DFT results

| Crystal | Space group | Case | Theory | Remark | Result | observed |
|---|---|---|---|---|---|---|
| LaNaTi2O6 | P4/mmm | - | PBE | doubtful | directionally averaged hole effective mass (harmonic mean) 1.276 m₀ | - |
| ordered In0.5Sc0.5N | P3m1, trigonal | uniaxial [1-100] strain of +2% | PBEsol | doubtful | directionally averaged hole effective mass (harmonic mean) 0.610 m₀ | - |
| SnSi4Ge5 | Imm2 | - | vdW-DF-cx | - | directionally averaged hole effective mass (harmonic mean) 0.099 m₀ | - |
| Sc3BePS4 | P-43m, cubic | - | revTPSS | - | directionally averaged hole effective mass (harmonic mean) 1.135 m₀ | - |
| ScLu2LaO6 | P3m1, trigonal | - | PBE | doubtful | directionally averaged hole effective mass (harmonic mean) 1.329 m₀ | - |
| AlFeBi2O6 | Pmm2, orthorhombic | biaxial ε∥ = -1%, (001) plane | r²SCAN+rVV10 | not the ground state; doubtful | directionally averaged hole effective mass (harmonic mean) 3.185 m₀ | - |
| HfSSe | C2/m, monoclinic | - | rev-vdW-DF2 | - | directionally averaged hole effective mass (harmonic mean) 0.259 m₀ | - |
| AlB2N2P | P3m1 | - | PW91 | - | directionally averaged hole effective mass (harmonic mean) 0.382 m₀ | - |
| BaBi2HfO6 | R32 | - | PBE | - | directionally averaged hole effective mass (harmonic mean) 0.551 m₀ | - |
| BAlN2 | P-4m2, tetragonal | - | PBEsol | doubtful | directionally averaged hole effective mass (harmonic mean) 0.710 m₀ | - |
| SnSr2S4 | Ama2, orthorhombic | biaxial ε∥ = -2.4%, (010) plane | PBEsol | - | directionally averaged hole effective mass (harmonic mean) 0.632 m₀; strain energy 8.847 meV atom⁻¹; average in-plane normal stress (+ tensile, − compressive) -2.275 GPa | - |
| HfSiO4 (hafnium silicate) | Ima2, orthorhombic | ε = +1% along [100], all other strain components zero | AM05 | doubtful | directionally averaged hole effective mass (harmonic mean) 2.198 m₀ | - |
| ordered W0.25Mo0.75Se0.5Te1.5 | P3m1, trigonal | uniaxial [1-100] strain of +1.5% | rev-vdW-DF2 | - | directionally averaged hole effective mass (harmonic mean) 1.621 m₀; strain energy 2.057 meV atom⁻¹; applied uniaxial stress (σ > 0 for tension) 1.874 GPa | - |
| ordered LiGa0.5Al0.5O2 | C2/m, monoclinic | biaxial ε∥ = -3%, (010) plane | PBEsol | doubtful | directionally averaged hole effective mass (harmonic mean) 1.532 m₀ | - |
| Al4Ga4NP7 | Cm, monoclinic | - | rev-vdW-DF2 | doubtful: the gap is so narrow that the bands may be inverted | directionally averaged hole effective mass (harmonic mean) 0.245 m₀ | - |
| BiAuS2 | P-6m2, hexagonal | - | PBE | - | directionally averaged hole effective mass (harmonic mean) 0.486 m₀ | - |
| Al3B5N8 | Cm, monoclinic | - | optB88-vdW | doubtful | directionally averaged hole effective mass (harmonic mean) 0.742 m₀ | - |
| TiRbCsCl6 | F-43m, cubic | - | r²SCAN | doubtful | directionally averaged hole effective mass (harmonic mean) 2.189 m₀ | - |
| Ba2InTaO6 (barium indium tantalate) | P4/mmm, tetragonal | - | PBE | doubtful | directionally averaged hole effective mass (harmonic mean) 0.638 m₀ | - |
| zincblende silicon carbide | - | - | LDA | - | directionally averaged hole effective mass (harmonic mean) 0.505 m₀ | hole mass 0.45 m_e (3C) |
| ordered Mg0.2Cd0.8Se0.4Te0.6 | I-4m2, tetragonal | uniaxial [110] strain of +1.5% | LDA | - | directionally averaged hole effective mass (harmonic mean) 0.176 m₀; strain energy 0.603 meV atom⁻¹; applied uniaxial stress (σ > 0 for tension) 0.438 GPa | - |
| ordered Na0.75Li0.25NbO3 | C2, monoclinic | biaxial ε∥ = +0.75%, (001) plane | r²SCAN | doubtful | directionally averaged hole effective mass (harmonic mean) 3.068 m₀ | - |
| Pb2ZrTiO6 | I4/m | +3% biaxial strain in the (001) plane, other dimensions held | LDA | - | directionally averaged hole effective mass (harmonic mean) 0.636 m₀; strain energy 26.48 meV atom⁻¹; average in-plane normal stress (+ tensile, − compressive) 10.83 GPa | - |
| CdPbSe2 | P3m1, trigonal | - | r²SCAN+rVV10 | - | directionally averaged hole effective mass (harmonic mean) 0.640 m₀ | - |